crystal; symmetry; case; method; remark; result
baddeleyite-type HfO₂; -; indium–sulfur complex (In_Hf–S_O); PBE0; "In_Hf–S_O(+7) may not be converged; the host may rearrange around In_Hf(+1); the host may rearrange around S_O(+6); S_O(+6) may not be converged; a level of In_Hf–S_O may be missing"; binding energy (positive if they attract) (In_Hf(+1) + S_O(+6) → In_Hf–S_O(+7)) 1.87 eV
alpha-Al₂O₃; R-3c; zirconium–hydrogen complex (Zr_Al–Hᵢ); HSE06; -; "binding energy (positive if they attract) (Fermi level at the valence band's top) -0.24 eV; binding energy (positive if they attract) (Fermi level at mid-gap) -0.24 eV; binding energy (positive if they attract) (Fermi level at the conduction band's bottom) 0.75 eV; binding energy (positive if they attract) (between neutral defects) 3.45 eV"
ordered Hf₀.₅Zr₀.₅O₂; Pc; lanthanum–lanthanum complex (La_Hf–La_Hf), ordered alloy; HSE06; "the host may rearrange around La_Hf–La_Hf(+2); La_Hf–La_Hf can rearrange into a lower defect; the host may rearrange around La_Hf(+2)"; binding energy (positive if they attract) (Fermi level at the host's own trapped hole's level) 0.30 eV
monoclinic ZrO₂; -; carbon–scandium complex (C_O–Sc_Zr); HSE06; -; "binding energy (positive if they attract) (Fermi level at the conduction band's bottom) -0.67 eV; binding energy (positive if they attract) (between neutral defects) 2.80 eV"
3C-SiC; F-43m; aluminum–nitrogen complex (Al_Si–N_C); HSE06; -; binding energy (positive if they attract) (Al_Si(-1) + N_C(+1) → Al_Si–N_C(0)) 1.05 eV